manganese platinum selenide (MnPt2Se6) [P-31m] by r2SCAN => crystallographic density Dx 7.28 g cm⁻³, energy above the convex hull of competing phases 19 meV atom⁻¹, atomization energy per atom 3.82 eV atom⁻¹
NbCuO3F [P-1] by r2SCAN+U => E_form -2.4 eV atom⁻¹
La4AsTe3 [Cmmm] by r2SCAN+rVV10 => crystallographic density Dx 6.43 g cm⁻³, energy above the convex hull of competing phases 3 meV atom⁻¹, atomization energy per atom 5.31 eV atom⁻¹, electronic density of states at the Fermi level N(EF) 0.51 per eV per atom
wurtzite GaAs by GW (G0W0 from HSE06) => calculated band-gap energy 1.6 eV; vs experiment: GaAs (phase not stated): band gap 1.42 eV (crystalline material)
FeRh4Al5 intermetallic [P4/mmm], element: Fe by r2SCAN => range of ⁵⁷Fe Mössbauer isomer shifts across sites 0.00 mm/s, ⁵⁷Fe quadrupole splitting 0.33 mm/s
C2H6Se2 [Fdd2] by r2SCAN+D4 => calculated minimum direct band gap 2.35 eV
NaInO2 [R-3m] by AFQMC on cohesion (with the RPA's size correction) => AFQMC cohesive energy 4.23 eV atom⁻¹, fraction of the cohesive energy due to electron correlation 43.2 %
ZnSiAsP [Cc], light: 520, lifetime: 1, gap: HSE06, bands: semilocal by HSE06, with r2SCAN's spin-orbit correction => calculated energy gap of the cell's light-absorbing material 1.76 eV